| Compound | Symmetry | System | Theory | Result |
|---|---|---|---|---|
| RbPrNb2O7 | Imma | - | HSE06 | electronic part of the relative permittivity (εel) 3.85; optical refractive index 1.96; birefringence 0.159; sub-gap reflectivity R 0.106; electronic polarizability αe 19.4 Å³ per formula unit |
| Tb₄Na₅Si₄O₁₆F | #82 | for T = 300 K | r2SCAN | lattice thermal conductivity along the a axis 1.5 W/m·K; lattice thermal conductivity along [010] 1.5 W/m·K; lattice thermal conductivity along [001] 2.1 W/m·K |